Computed values

Task: estimate the r²SCAN (VASP) result for interstitial Ag at the coherent twin boundary on (111) in Si (space group Fd-3m) (charge +1) (remark: not checked against measurements).
Answer: ΔE_seg, most favourable site in the fault, negative values favouring segregation -0.217 eV

Task: estimate the r²SCAN+rVV10//rev-vdW-DF2 result for the elementary step Al(CH3)3* + TiF4* → Al(CH3)3F* + TiF3* on the Al-terminated (110) surface of γ-TiAl (remark: the same calculation in rev-vdW-DF2 missed its lab check; the energy of spin polarization is rev-vdW-DF2's; a much lower path may exist; only an estimate, as no saddle converged; the slab's lower magnetic state isn't used; further bonds break past the saddle).
Answer: reaction barrier referenced to the separately adsorbed reactants 1.96 eV

Q: What does DFT-r2SCAN give for Cl in the fcc-Cu Σ9(111)/(-1-15)[1-10] asymmetric tilt GB (substituted for the most compressed Cu atom, one solute atom per 1.00 nm² of grain boundary) (remark: this method missed its lab check)?
A: The segregation energy relative to a substitutional site in bulk Cu (negative = favorable segregation) is -0.18 eV.

Task: estimate the r²SCAN+rVV10 result for the reaction O-H* + GeCl4 → O-GeCl3* + HCl on a-Al2O3 (7.2 OH/nm²) (simulation cell cross-section 1.11 nm²) (remark: this method missed its lab check on barriers; includes a surface proton's move; one patch of a glass that a learned potential made; the slab has a lower form).
Answer: reaction barrier from the adsorbed state 0.25 eV